Simulation summary

Formula; Symmetry; System; Method; Remark; Result
As substituting for Si at the coincidence interface of tetragonal MoSi2(110) with O-terminated α-quartz SiO2(0001); -; one solute atom per 1.59 nm², matched at 9:7 surface cells, rotated by 19°, SiO2 strained by 4.4% and 4%; RPBE; "the same calculation in r2SCAN missed its lab check; an idealized interface, with no sites tried inside the SiO2; the partner has distorted; the conductor would break within itself first; the fracture surfaces are metastable; the bare oxygen-rich face may have a lower form"; Rice-Wang change in work of separation per solute atom, solute on the MoSi2 fracture surface (negative if embrittling) -1.39 eV
Nb; Im-3m; Sb_Nb at the 1/2⟨111⟩ edge dislocation, b = 1/2⟨111⟩, line direction ⟨112⟩, slip plane (110), defect spacing of 8.0 Å along the line; PBEsol; the same calculation in r2SCAN missed its lab check in other metals; defect–dislocation interaction energy, with attraction counted as positive 0.09 eV
a shorted capacitor of polar (Pca21) Hf0.5Zr0.5O2 (111) between Ru(0001) electrodes; -; 6 cation planes thick, ordered alloy, hcp Ru strained to fit the film, abrupt single-domain model, polarization counted from cubic fluorite, with V in place of all the outermost cations and 1/2 O added for each outermost cation at its top interface, polarized away from the top interface; RPBE on r2SCAN+rVV10 geometries; "not checked against measurements; sensitive to spin"; top-contact Schottky barrier for electrons minus that of the stoichiometric contact 0.25 eV
aqueous-phase conversion of [MoO2(C3H2O4)(OH)(H2O)]⁻ to [MoO2(C3H2O4)(C3H3O4)(H2O)]⁻ by C3H4O4 with release of H2O; -; ligand, in any protonation state: malonate; PBE0-D3(BJ)/SMD//B3LYP-D4 with no outer waters; not checked against measurements, and ωB97M-V/SMD's mean absolute error on binding constants is 9.3 log units; base-10 logarithm of the equilibrium constant at 25 °C 0.2
the gas-phase protolysis GaF3 + CH3CH(CH3)OH → Ga(CH3CH(CH3)O)F2 + HF; -; -; ωB97M-V//ωB97X-D3(BJ); -; "enthalpy of reaction at 298 K 11.3 kJ/mol; molar Gibbs energy change on reaction at 100 °C and a pressure of 1 bar 21.8 kJ/mol; molar Gibbs energy change on reaction at 200 °C and a pressure of 1 bar 25.3 kJ/mol; molar Gibbs energy change on reaction at 300 °C and a pressure of 1 bar 28.8 kJ/mol; molar Gibbs energy change on reaction at 400 °C and a pressure of 1 bar 32.2 kJ/mol"
GaAl7N8; Cm; Pd substitutional on Al (Pd_{Al}), ordered-alloy cell, site 2a, N coordination number 4, mean interatomic distance to these N atoms 1.90 Å; DD-RSH-CAM; -; "r_min(Pd–N), charge state q = +2 1.95 Å; Pd displacement from the ideal lattice site, charge state +2 0.08 Å; r_min(Pd–N), charge state q = +1 1.97 Å; Pd displacement from the ideal lattice site, charge state +1 0.04 Å; r_min(Pd–N), charge state q = 0 2.07 Å; Pd displacement from the ideal lattice site, charge state 0 0.01 Å"
a-SiO2 (1.4 free OH nm⁻²); -; "etch step (*O)2SiF2 + Cl2(g) → (*O)SiClF2 + *OCl (Cl2 breaking the Si-O back bond; once the site has reacted with 1 HF), central Si with r(Si–F) = 1.58, 1.58 Å and r(Si–O) = 1.59, 1.61 Å before reaction, scissile bond 1.61 Å, A_cell = 1.45 nm²"; transition-state theory on HSE06-D3(BJ)//r2SCAN+rVV10; "r2SCAN+rVV10 missed its lab check on barriers; a lower path may exist; one patch of a glass that a learned potential made; one site of one small amorphous model; other bonds change too; the surface is metastable, as it has a lower form"; "log10 reaction rate (s⁻¹ per free site, from gas, 1 Torr, 25 °C) -44.2; log10 reaction rate (s⁻¹ per free site, from gas, 1 Torr, 250 °C) -24.3; log10 reaction rate (s⁻¹ per free site, from gas, 1 Torr, 600 °C) -13.6; log10 of the rate constant in s⁻¹ for reaction from the adsorbed state at 25 °C -40.1; log10 of the rate constant in s⁻¹ for reaction from the adsorbed state at 250 °C -17.9; log10 of the rate constant in s⁻¹ for reaction from the adsorbed state at 600 °C -6.0"
gaseous TaCl5(C2H4); -; name: pentachloro(ethylene)tantalum; G0W0@ωB97X-D3(BJ)//ωB97X-D3(BJ); not checked against measurements; "binding energy of occupied level 13, counted from the highest, with levels of like energy grouped 25.5 eV; binding energy of occupied level 14, counted from the highest, with levels of like energy grouped 25.5 eV"